{"formula": "Ru2Ir", "sg": "Cm", "xc": "r²SCAN", "Ru-4d N(E_F) per eV per Ru atom": 0.79, "Ir-5d N(E_F) per eV per Ir atom": 0.64}